crystal & case & theory & remark & result \\
\hline
wurtzite gallium mononitride & gallium monovacancy paired with gallium-site beryllium, net spin 3 μB at charge -1 and 2 μB at charge -2, in a metastable form at charge -2 & HISS & the spin is unsure; such barriers missed their lab check, and real ones can be far lower & Marcus activation energy for electron capture by the defect in charge state -1 0.48 eV; nonradiative hole capture barrier in the Marcus approximation, charge state -2 before capture 0.77 eV \\
bare Ni(111) slab & recoil ejection of Ni from the surface, kick along the outward normal to the Ni atom, which has 9 Ni-Ni bonds to the surface and is outermost, 0.62 nm² cell at 0 K & r2SCAN molecular dynamics & not checked against measurements & estimated residual outward kinetic energy of Ni after escape, for a recoil energy of 6.479 eV 0.28 eV; estimated residual outward kinetic energy of Ni after escape, for a recoil energy of 8.567 eV 2.42 eV \\